Computed values

| Crystal | Symmetry | Case | Theory | Remark | Result |
|---|---|---|---|---|---|
| In8P3As5 | Cm | Hg substituting for In (site 6 of 6), 1 in 16 | GGA-PBEsol | - | substitution energy E_sub 1.12 eV |
| tetragonal Ta14WMo | P4/mmm, No. 123 | point defect O_i×, simulation box of 32 atoms | GGA-PBEsol | - | average DOS within approximately ±0.4 eV of the Fermi level 1.046 states/eV per atom |
| CsK3In6 | I4mm | - | LDA+SOC | doubtful: the cell and its end members may not have kept one structure | Cs2In3–K2In3 mixing energy (I4/mmm endmembers as reference) 8.122 meV per atom |
| monoclinic Bi2Ge2O7 | C2/m, No. 12 | - | HSE12 | - | calculated E_g^dir 3.504 eV |
| orthorhombic Mg4In3 | Immm, No. 71 | - | MACE-MPA-0 (machine-learned potential) | - | lowest Γ-point phonon frequency excluding acoustic modes (imaginary reported as negative) 41.74 cm-1 |
| MnGeO3 | C2/c | (001) surface, 10.3 Å film | HSE | not the ground state | average nearest-neighbour interatomic distance 1.801 Å; slab thickness d between the centres of the outermost atoms 9.227 Å; closest atom–atom distance 1.701 Å |
| tetragonal LaTiPt2Zn(100) slab | I-4m2, No. 119 | slab thickness = 6.0 Å | MACE-MPA-0 (machine-learned potential) | - | E_surf 1.24 J m⁻² |
| tetragonal In2Al5Sb7 | I-4m2, No. 119 | point defect V_In×, simulation box of 28 atoms | r²SCAN | doubtful | calculated maximum bandgap in the neighbourhood of the Fermi energy 0.755 eV |
| rhombohedral strontium monouranate | R-3m, No. 166 | - | PET-OMat-S (machine-learned potential) | - | volume per atom 14.0 Å3/atom |
| Hf2PtS3Se3 | - | point defect Bi_Se (site 1 of 3) in a sheet, substitution level 1/9 | MS1 | doubtful | total spin magnetic moment of the cell 0.333 Bohr magnetons; largest atomic spin magnetic moment 0.080 Bohr magnetons |
| rhombohedral niobium(IV) sulfide | R3m, No. 160 | - | r²SCAN | - | average DOS within approximately ±0.2 eV of the Fermi level 0.646 states/eV per atom |
| epsilon-cobalt monosilicide | - | - | PBEsol+DMFT | - | largest persistent d-electron local moment in the paramagnet 0.078 Bohr magnetons; highest instantaneous on-site magnetic moment of the d electrons 1.314 Bohr magnetons |
| orthorhombic dicalcium manganate(010) slab | Pbam, No. 55 | slab thickness = 13.9 Å | r²SCAN | - | calculated energy band gap 1.64 eV |
| tetragonal Zr2PdAu | P4/mmm, No. 123 | - | DFT-LDA | - | average DOS within approximately ±0.4 eV of the Fermi level 1.016 states/eV per atom |
| tetragonal silver aluminum ditelluride | I-42d, No. 122 | point defect Bi_Te, substitution level 1/16 | SCAN+rVV10 | doubtful: the run may have ended in a false, metastable or unconverged electronic or spin state | total spin magnetic moment of the cell 0.005 Bohr magnetons; largest atomic spin magnetic moment 0.001 Bohr magnetons |
| Co5Ge3 | P63/mcm | Zn substituting for Ge, 1 in 12 | r²SCAN | - | substitution energy E_sub -0.21 eV |
| 4H-zinc(II) sulfide | - | point defect Hf_Zn (site 2 of 2), substitution level 1/16 | r²SCAN | - | a 3.834 Å; lattice parameter c 12.56 Å; ⟨d⟩ from the doped site to its 4 NNs 2.469 Å; volumetric strain based on volume per atom 2.114 % |
| Y6AlSb2 | P-62m | neutral C interstitial, 27-atom cell | DFT-LDA | - | average DOS within approximately ±0.4 eV of the Fermi level 1.213 states/eV per atom |
| tetragonal Zr3Pt5 | P4/mmm, No. 123 | point defect Y_Zr (14-fold site), substitution level 1/12 | PET-OMat-S (machine-learned potential) | - | substitution energy E_sub 0.05 eV |
| trigonal CoAu3Al6 | P3m1, No. 156 | - | MACE-MPA-0 (machine-learned potential) | - | lowest Γ-point phonon frequency excluding acoustic modes (imaginary reported as negative) 51.50 cm-1 |
| trigonal Mo4S2Se5Te | P3m1, No. 156 | point defect Mo_Se× (site 3 of 5), simulation box of 36 atoms | r²SCAN | doubtful: the moment doesn't fit the electron count, so bands are partly filled on this k-mesh | total spin magnetic moment of the cell 1.618 Bohr magnetons; largest atomic spin magnetic moment 1.262 Bohr magnetons |
| InGaAl4P6 | P3m1 | neutral Al vacancy (site 2 of 4), 36-atom cell | GGA-PBEsol | doubtful: the cell isn't fully relaxed | calculated maximum bandgap in the neighbourhood of the Fermi energy 0.917 eV; calculated HOMO-LUMO gap 0.000 eV |
| hexagonal NbMo3C2N2 | P-6m2, No. 187 | point defect C_N×, simulation box of 32 atoms | r2SCAN+D3(BJ)-ATM | - | average DOS within approximately ±0.4 eV of the Fermi level 0.262 states/eV per atom |
| RaPo3 | P4/mbm | As substituting for Po (6-fold site), 1 in 24 | r²SCAN | - | a 8.451 Å; lattice parameter c 4.486 Å; ⟨d⟩ from the doped site to its 2 NNs 2.782 Å; volumetric strain based on volume per atom -0.760 % |